First-principles data

[r²SCAN] tetragonal IrOs₂MnHf₄ (P4/mmm), (113) slab, no spin: surface formation energy = 2.80 J m-2
[r²SCAN] Nb2GeN (Cmcm), (001) surface: surface formation energy = 1.16 J m-2
[r²SCAN] rhombohedral AlOsRu₆Ti₆ (R3̄): bulk modulus = 234 GPa
[r²SCAN] orthorhombic Ti₃O (Pmma), (111) slab: surface formation energy = 2.27 J m-2